compound  symmetry  system  theory  remark  E_form [eV per atom]
Na2TaNbSe3Te  Cm  -  AM05  doubtful: it includes the strain energy of another functional's geometry  -0.9
Pd2SnPbF12  R-3m  -  SevenNet-l3i5 (machine-learned potential)  -  -1.7
ordered In₀.₂Al₀.₈P  I4̄  -  r²SCAN  -  -0.7
HfNb5Pd4Al6  Amm2  -  PET-OMAD-S (machine-learned potential)  -  -0.3
IrGa₄Al  I4/mcm  -  r²SCAN+SOC  -  -0.3
ZrSnS₄  Pmc2₁  sheet, 1L nanosheet  r²SCAN+D3(BJ)  -  -1.1
Ag7Cu2  C2/m  -  BEEF-vdW  doubtful: it includes the strain energy of another functional's geometry  0.1
RbTe  P-62m  -  vdW-DF2  -  -0.9
Sr₂Ag₃ZnAl₄  P4̄m2  -  PBEsol  -  -0.3
PdCd₃  P6₃/mmc  -  SCAN  doubtful: it includes the strain energy of another functional's geometry  -0.2
Zr₂Ni₂InSb  I4̄2d  -  PBEsol  -  -0.7
Fe₂PtNi  R3̄m  -  HSE06  doubtful: it includes the strain energy of another functional's geometry  -0.1